DFT results

Within hybrid DFT (HSE06), Ca on Al's site next to Ca on Al's site in α-Al2O3 (R-3c) (remark: the host may rearrange around Ca_Al–Ca_Al(+2)) is found to have a binding energy (Fermi energy at the valence band edge, > 0 is attractive) of 0.17 eV.

Al on Y's site next to Ca on Y's site in cubic Y2O3 (Ia-3) was studied in hybrid DFT (HSE06) (remark: shallow levels aren't counted), where its min. stable charge state equals -1 e.

Within DFT (r2SCAN), the (001) surface of FeGa4Al (I4/mcm) (ending in half a plane of Al over 2 Ga) is found to have a vacuum work function of 4.18 eV.

Within DFT (r2SCAN), the (100) surface of SrGa2O4 (P21/c) (ending in half a plane of O over half a plane of Sr, half a plane of O and O) is found to have an outward relaxation of surface O atoms relative to the slab center of -0.06 Å.